First-principles data

| crystal | symmetry | case | method | remark | surface energy per unit area [J m-2] |
|---|---|---|---|---|---|
| BaMg2FeH8 | P-3m1 | (10-10) surface plane, 3.9 Å film | MS2 | doubtful: it includes the strain energy of another functional's geometry | 0.50 |
| YScZnIn | F-43m | (110) surface plane, 7.5 Å film | r2SCAN+rVV10 | - | 1.29 |
| FeRh4Si2 | R-3m | (10-11) surface, 6.9 Å film | r2SCAN meta-GGA | - | 2.09 |
| Ru3GaAl2 | Cmmm | (010) surface plane, 19.0 Å film | HSE06 hybrid DFT | doubtful: it includes the strain energy of another functional's geometry | 2.53 |
| Fe3PtPd2 | Pmmm | (110) surface plane, 4.3 Å film | EAM (force field) | - | 1.86 |
| HfZr2C3 | I4/mmm | (110) surface plane, 9.3 Å film | SevenNet-l3i5 (machine-learned potential) | - | 1.78 |
| HfTiMoNi | F-43m | (110) surface, 6.6 Å film | HSE06 hybrid DFT | doubtful: it includes the strain energy of another functional's geometry | 2.37 |
| SrO | P63/mmc | (10-11) surface plane, 11.9 Å film | rMS-RPBEl | doubtful: it includes the strain energy of another functional's geometry | 0.88 |
| AuCu5Sn6 | P-31m | (11-20) surface plane, 7.2 Å film | HSE06 hybrid DFT | doubtful: it includes the strain energy of another functional's geometry | 0.83 |
| ScRhSi3 | Cmmm | (100) surface plane, 7.8 Å film | PET-OMAD-S (machine-learned potential) | - | 1.54 |
| NbAsO5 | P4/n | (100) surface plane, 13.2 Å film | r2SCAN+D3(BJ)-ATM+SOC | doubtful: it includes the strain energy of another functional's geometry | 1.26 |
| NpS | Fm-3m | (110) surface plane, 9.6 Å film | PBEsol+SOC | - | 1.60 |